DFT results

We ran revM06 on hexagonal Mg3BN3 (biaxially strained by -2% in the (0001) plane) and found that its calculated direct gap E_g,dir is 4.569 eV.